According to HSE06, Ga2Co4Ca3 in C2/m, monoclinic has a density of states N(E) averaged over approximately E_F ± 0.2 eV of 0.332 states/eV per atom, a spin polarization near the Fermi level of 27.92 % and a maximum spin magnetic moment on a single atom of 1.852 μB.